Computed values

formula; symmetry; case; theory; remark; magnetization M [μB/atom]
monoclinic MnFe₃Ni₆; P2₁/m; -; HSE06; -; 1.78
Co3Pt2Al; -; (110) film, about 8 Å thick ({110} on the underlying tetragonal axes); HSE06; -; 1.04
orthorhombic Cu₃NiO₄; Fmmm; -; LDA; -; 0.00
monoclinic CuC₄N₂H₄Cl₂; C2/m; two-dimensional structure, N = 3 layers; HSE06+D3; -; 0.08
rhombohedral PdNiCu₂ (112̄0) surface; R3̄m; t_film = 7.8 Å; HSE06; -; 0.20
monoclinic MnSnSe₄; P2/m; two-dimensional structure, 1L; r2SCAN; -; 0.50
monoclinic Sr₂FeNbO₆ (010) surface; P2₁/c; t_film = 8.3 Å; PBEsol; not the ground state; 0.37
rhombohedral Cu₂IrBr₆; R3̄; -; r2SCAN+D3(BJ); -; 0.11
IrCo; Pnma; -; HSE06; -; 1.56
tetragonal TiAg₂Ga; P4/mmm; -; r2SCAN; -; 0.30
trigonal Fe₇GaAl₄ (101̄0) surface; P3̄m1; t_film = 3.5 Å; HSE06; -; 1.59
Ca2FeN2; C2/m; (001) surface, 5.6 Å film; HSE06; not the ground state; 0.54
trigonal Ba₃Fe₂SnO₉; P3̄m1; -; LDA; -; 0.52
NpPd2Si2; I4/mmm; (100) surface, 6.0 Å film; PBEsol+SOC; not the ground state; 0.75
FePt3Ga; C2/c; (100) surface, 4.4 Å film; HISS; -; 0.78
tetragonal U₂Pt₂Sn; P4/mbm; -; PBEsol; -; 0.73
RhCoZnAl; F-43m; (110) surface, 8.2 Å film; LDA; -; 0.15
rhombohedral ordered Hf₁.₅Zr₀.₅CrMn₃; R3m; -; r2SCAN; doubtful; 0.52
tetragonal BaFeRhP₂ (100) surface; I4̄m2; t_film = 7.7 Å; r2SCAN; -; 0.36
cubic ZrNbMn₂ (110) surface; Fm3̄m; t_film = 6.5 Å; HSE06; -; 0.99
tetragonal MnCo₄; I4/m; -; r2SCAN+SOC; -; 2.14
NaGdSe2; R-3m; (11-20) surface, 4.1 Å film; PBEsol+D3(BJ)+U+SOC; -; 1.74
ScNiC₂; -; thin (100)-oriented layer, about 8 Å thick, with copper in place of the outermost nickel; rMS-RPBEl; -; 0.07
orthorhombic Ni₄Al (001) surface; Imma; t_film = 5.9 Å; optPBE-vdW; -; 0.22